DFT results

F$_6$MoNa$_3$ (#14) | HSE06 | computed VBM–CBM gap: 4.39 eV